{"formula": "Ag2 Co1 F4", "sg": "Pbam", "xc": "PBE+U", "largest local spin magnetic moment μ_spin [μB]": 2.790}
{"formula": "sarcopside-type Ni3P2O8", "case": "uniaxially strained by +3% along [010]", "xc": "LAK", "largest local spin magnetic moment μ_spin [μB]": 1.742}